HSE06 run on 4H-silicon carbide, Si(C)–Ti(Si) complex, 4H polytype, charge -1, spin 1/2, on the quasi-cubic site of C and the quasi-cubic site of Si, about Cs symmetry, nucleus: Si with 4 C at 1.84 to 1.89 Å, 3.16 Å from the atom with the most spin, mean of 2 alike (remark: the isotropic part lacks core polarization) finished: ²⁹Si A-tensor principal component of least magnitude = -10.1 MHz, median-magnitude eigenvalue of A(²⁹Si) = -10.3 MHz, largest-magnitude principal value of the ²⁹Si hyperfine tensor = -12.4 MHz
HSE06 run on quartz (silica) (P3₂21), S(O)–Oᵢ complex, charge -1, spin 1/2, about C1 symmetry, nucleus: Si with 4 O at 1.59 to 1.64 Å, 2.89 Å from the atom with the most spin (remark: this charge is never the stable one; the isotropic part lacks core polarization) finished: ²⁹Si A-tensor principal component of least magnitude = 12.0 MHz, median-magnitude eigenvalue of A(²⁹Si) = 13.0 MHz, largest-magnitude principal value of the ²⁹Si hyperfine tensor = 13.2 MHz
HSE06 run on diamond cubic Si (Fd-3m), C on Si's site next to Te on Si's site, charge +1, spin 1/2, about C3v symmetry, nucleus: Si with 1 C at 1.92 Å and 3 Si at 2.36 to 2.41 Å, 1.92 Å from the atom with the most spin, mean of 3 alike (remark: sensitive to the k-mesh; rough, as it's sensitive to the k-mesh; the isotropic part lacks core polarization) finished: ²⁹Si A-tensor principal component of least magnitude = 23.6 MHz, median-magnitude eigenvalue of A(²⁹Si) = 24.9 MHz, largest-magnitude principal value of the ²⁹Si hyperfine tensor = 26.2 MHz
HSE06 run on zinc-blende SiGe (F4̄3m), Au(Si), an ordered alloy, charge 0, spin 1/2, about Cs symmetry, nucleus: Si with 4 Ge at 2.40 to 2.42 Å, 4.5 Å from the atom with the most spin, mean of 2 alike (remark: not the lowest state that a search found; the ground state is unsure; sensitive to the k-mesh; the isotropic part lacks core polarization) finished: ²⁹Si A-tensor principal component of least magnitude = -8.88 MHz, median-magnitude eigenvalue of A(²⁹Si) = -9.40 MHz, largest-magnitude principal value of the ²⁹Si hyperfine tensor = -15.0 MHz
HSE06 run on β-silicon nitride, Ag(Si), charge -1, spin 1, about Cs symmetry, nucleus: Si with 4 N at 1.67 to 1.74 Å, 3.2 Å from the atom with the most spin (remark: the isotropic part lacks core polarization) finished: ²⁹Si A-tensor principal component of least magnitude = 3.75 MHz, median-magnitude eigenvalue of A(²⁹Si) = 6.47 MHz, largest-magnitude principal value of the ²⁹Si hyperfine tensor = 6.94 MHz